HSE06+D3 gives Cs12As4Se11 (P1) a calculated band gap of 1.65 eV.